Simulation summary

HfTi2 in P6/mmm, on the lattice of HfZr2 by PET-OMat-S (machine-learned potential) -> lowest zone-center optical phonon frequency (negative if imaginary) 58.40 cm⁻¹
Mg5ZnSe2Te4 in P3m1 by PBEsol (remark: without LO-TO splitting) -> highest-frequency Γ mode without LO–TO splitting 315 cm⁻¹